First-principles data

crystal  case  theory  net unpaired spin inside the atomic Voronoi polyhedron [electrons]
monoclinic hafnia  Sn on the Hf site next to W on the Hf site, charge +1, spin 1/2, about C1 symmetry, nucleus: Sn with 6 O at 2.02 to 2.17 Å, part of the defect, 3.65 Å from the atom with the most spin  PBEsol on HSE06 geometries  0.004